{"compound": "bare α-Al2O3(0001)", "system": "ordered monolayer of the thiol C12H23F3S (R-SH → RS* + H*, R = 12,12,12-trifluorododecyl, H* on a surface anion), 3.41 molecules per nm², 2 per cell", "method": "rev-vdW-DF2", "number of gauche bonds in the tails [per cell]": 0, "mean number of bonds to the surface [per molecule]": 1, "mean bond length from the molecule's S to the surface's Al [Å]": 2.22}
{"compound": "bare monoclinic HfO2(-111) substrate", "system": "ordered monolayer of the carboxylic acid C12H22O2 (R-COOH → RCOO* + H*, R = undec-10-enyl, H* on a surface anion), 2.29 molecules/nm², 1 per cell", "method": "rev-vdW-DF2", "number of gauche bonds in the tails [per cell]": 0, "mean number of bonds to the surface [per molecule]": 2, "mean bond length from the molecule's O to the surface's Hf [Å]": 2.20}
{"compound": "(0001) face of bare cobalt", "system": "ordered monolayer of the phosphonic acid C4H11O3P (R-PO(OH)2 → RPO3H* + ½ H2, R = butyl), 4.76 molecules/nm², 1 per cell", "method": "rev-vdW-DF2", "number of gauche bonds in the tails [per cell]": 0, "mean number of bonds to the surface [per molecule]": 3, "mean bond length from the molecule's O to the surface's Co [Å]": 2.13}
{"compound": "bare TiN(100)", "system": "ordered monolayer of the thiol C11H24OS (R-SH → RS* + ½ H2, R = 11-hydroxyundecyl), 3.2 molecules per nm², 2 per cell", "method": "rev-vdW-DF2", "number of gauche bonds in the tails [per cell]": 0, "mean number of bonds to the surface [per molecule]": 2, "mean bond length from the molecule's S to the surface's Ti [Å]": 2.64}
{"compound": "bare Mo(110)", "system": "ordered monolayer of the carboxylic acid C12H24O3 (R-COOH → RCOO* + ½ H2, R = 11-hydroxyundecyl), 3.58 molecules per nm², 1 per cell", "method": "rev-vdW-DF2", "remark": "a carboxylate has bent over, and binds through its carbon too", "number of gauche bonds in the tails [per cell]": 0, "mean number of bonds to the surface [per molecule]": 6, "mean bond length from the molecule's O to the surface's Mo [Å]": 2.17, "mean bond length from the molecule's C to the surface's Mo [Å]": 2.40}
{"compound": "bare rutile SnO2(110)", "system": "ordered monolayer of the thiol C4H10S (R-SH → RS* + H*, R = butyl, H* on a surface anion), 3.11 molecules per nm², 2 per cell", "method": "rev-vdW-DF2", "remark": "sensitive to the slab's thickness", "number of gauche bonds in the tails [per cell]": 0, "mean number of bonds to the surface [per molecule]": 1, "mean bond length from the molecule's S to the surface's Sn [Å]": 2.50}
{"compound": "bare Cu(100)", "system": "ordered monolayer of the thiol C18H38S (R-SH → RS* + ½ H2, R = octadecyl), 4.51 molecules per nm², 2 per cell", "method": "rev-vdW-DF2", "remark": "without the metal adatoms that real thiolates bind", "number of gauche bonds in the tails [per cell]": 0, "mean number of bonds to the surface [per molecule]": 4, "mean bond length from the molecule's S to the surface's Cu [Å]": 2.35}
{"compound": "H-passivated Si(100)-2×1 surface with H–Si–Si–H dimers", "system": "ordered monolayer of the alkene C10H20 (Si-H* + R-CH=CH2 → Si-CH2CH2R*, R = octyl), 3.38 molecules/nm², 2 per cell", "method": "rev-vdW-DF2", "number of gauche bonds in the tails [per cell]": 0, "mean number of bonds to the surface [per molecule]": 1, "mean bond length from the molecule's C to the surface's Si [Å]": 1.92}